DFT results

PBEsol ΔSCF on r2SCAN+rVV10 geometries gives an N atom (bonded to 2 C and Hf, and to Zr of the surface; one of 2 alike) of intact adsorbed Hf(NMe2)4 on monoclinic ZrO2(-111) hydroxylated to 4.5 bridged OH groups/nm² (coverage 0.75 per nm²) (remark: not checked against measurements; a bond of the surface opens) a ΔEB(N 1s) vs. N bonded to 2 C and 1 Hf in Hf(NMe2)4(g) of -0.53 eV. r2SCAN ΔSCF on r2SCAN+rVV10 geometries gives an N atom (in C11H24N3Zr; bonded to 2 C and Zr, and to Ga of the surface) of reacted ZrCp(NMe2)3 (turned into C11H24N3Zr (with H from the slab, on Ga and O)) on amorphous InGaZnO4 with 6.9 OH groups/nm² (coverage 0.86 per nm²) (remark: not checked against measurements; one small patch, and a learned potential made the glass; the surface is metastable, as it has a lower form; other products may be lower) a ΔBE N 1s vs. isolated ZrCp(NMe2)3 molecule (N bonded to 2 C and Zr, 3-atom average) of 0.89 eV, an initial-state part of the N 1s shift (relative to N bonded to 2 C and Zr in gaseous ZrCp(NMe2)3, a mean over 3 such atoms) of 1.73 eV and a final-state (screening) part of the N 1s shift (relative to N bonded to 2 C and Zr in gaseous ZrCp(NMe2)3, a mean over 3 such atoms) of -0.84 eV. HSE06 ΔSCF predicts that an N atom (bonded to 1 H at 1.00 Å and 3 Ga at 1.96 Å; bonded to the added H; 1.4 Å into the GaN from the interface at the Ga face (0001) of GaN) at interstitial H (charge +1; 2.4 Å into the GaN from the interface at the Ga face (0001) of GaN) in a stack of pseudomorphic Al0.25Ga0.75N on GaN(0001) (remark: atoms' shifts narrowly missed their lab check; one small model of the interface; the alloy is an ordered stand-in) has a N 1s CLS vs. the same atom with the defect absent of 1.27 eV. PBEsol ΔSCF on r2SCAN geometries predicts that the (Zr_{Al}–N_{i}) defect complex in w-aluminium nitride (charge 0, atom: N with 1 N at 1.48 Å, 2 Al at 1.78 to 1.91 Å and 1 Zr at 2.08 Å, part of the defect) (remark: such values missed their lab check; less sure, as charge may have moved towards the hole) has a ΔBE(N 1s) vs. defect-free bulk of 0.24 eV. r2SCAN ΔSCF gives an N atom (bonded to 6 Ti at 2.04 to 2.26 Å; 2.0 Å from the defect's centre; 4.3 Å into the electrode from the electrode's other outer plane) at interstitial H (3.3 Å into the electrode from the electrode's outer plane) in a stack of TiN(001)/m-ZrO2(010)/TiN(001) stack with 5.5 extra O atoms per nm² (remark: atoms' shifts narrowly missed their lab check; one small model of the interface; a lower structure may be missing) a N 1s CLS vs. the same atom with the defect absent of -0.19 eV. HSE06 ΔSCF on r2SCAN+rVV10 geometries predicts that an N atom (in C4H13N2OSn; bonded to 2 C and Sn) of the adsorbed product of the step O-Sn(NMe2)3* + H2O → O-Sn(NMe2)2(OH)* + HNMe2 (earlier: Sn(NMe2)4 binds at O-H and loses NMe2 as HNMe2) on hydroxylated wurtzite ZnO(0001) (5.6 bridging OH/nm²) (coverage 0.92 per nm²) (remark: not checked against measurements; the slab has an unscreened polarization field; the product may have lower forms) has a N 1s core-electron binding energy shift (ΔCEBE) relative to N attached to 2 C and one Sn in gaseous Sn(N(CH3)2)4 of -2.31 eV. RPBE ΔSCF on r2SCAN+rVV10 geometries predicts that an N atom (in C10H31N5Ta, which has no bond to the surface; bonded to 2 C and Ta; N-C 1.44 to 1.45 Å, N-Ta 2.02 Å) of reacted Ta(NMe2)5 (turned into C10H31N5Ta (with H from the slab, with no bond to the surface)) on Ru(0001) fully covered with fcc-site H (coverage 0.99 per nm²) (remark: not checked against measurements; other products may be lower; the hole is probably overscreened in this small cell; a charge-transfer final state, so the main line may lie higher) has a core-level N 1s binding-energy shift (relative to N bonded to 2 C and Ta in gaseous Ta(NMe2)5, a mean over 5 such atoms, after adding the adsorbate-free surface's work function) of 1.37 eV. HSE06 ΔSCF on r2SCAN+rVV10 geometries predicts that an N atom (in C12H29N3Ta; bonded to C and Ta, and to Hf of the surface) of the adsorbed product of the step O-H* + Ta(NtBu)(NEt2)3 → O-Ta(NtBu)(NEt2)2* + HNEt2 on hydroxylated m-HfO2(-111) with terminal and bridging OH coverages of 2.3 and 2.3 nm⁻² (coverage 0.76 per nm²) (remark: not checked against measurements; the product may have lower forms) has a core-level N 1s binding-energy shift (relative to N bonded to C and Ta in gaseous Ta(NtBu)(NEt2)3) of -0.08 eV.